DFT results

Crystal & Symmetry & System & Theory & Remark & Formation energy [eV per atom] \\
\hline
RhSb3S8 & R-3m & isolated sheet, 1 ML & r2SCAN+D3(BJ) & - & -0.28 \\
Pd4CuAl3 & P4/mmm & - & r2SCAN+SOC & doubtful: it includes the strain energy of another functional's geometry & -0.76 \\